- monoclinic O5 Ta1 V1 (space group P2$_1$/c, No. 14), Co replacing Ta, site 4e at 0.06 0.25 0.36: r²SCAN with HSE06 band edges transition level ε(-1/+2) measured from the VBM 1.23 eV, transition level ε(-1/+2) measured down from the CBM 2.37 eV
- tetragonal Au1 Ba4 Zn1 (space group P4/mmm, No. 123), 197Au Mössbauer parameters: r²SCAN+rVV10 nuclear quadrupole splitting of Au 0.26 mm/s, zz component of the Au electric-field-gradient tensor in its principal axis system 2.41 ×10²¹ V/m², EFG asymmetry (Au) 0.00